{"formula": "orthorhombic HfLu3N4", "sg": "Cmmm, No. 65", "case": "start: r²SCAN", "xc": "G0W0@r2SCAN", "remark": "a lower bound", "inelastic lifetime τ of 2 eV holes in the G0W0 approximation [fs]": 32.9, "inelastic mean free path (IMFP) of 2 eV holes from G₀W₀ [nm]": 15.1}
{"formula": "orthorhombic N4Sc3Zr", "sg": "Cmmm, No. 65", "xc": "G0W0@r2SCAN", "remark": "a lower bound", "inelastic lifetime τ of 2 eV holes in the G0W0 approximation [fs]": 32.9, "inelastic mean free path (IMFP) of 2 eV holes from G₀W₀ [nm]": 14.6}
{"formula": "cubic Pd3Se4", "sg": "Fd-3m, No. 227", "case": "start: r²SCAN", "xc": "G0W0@r2SCAN", "inelastic lifetime τ of 2 eV holes in the G0W0 approximation [fs]": 5.0, "inelastic mean free path (IMFP) of 2 eV holes from G₀W₀ [nm]": 1.1, "G0W0 electron inelastic mean free path at 5 eV [nm]": 2.3}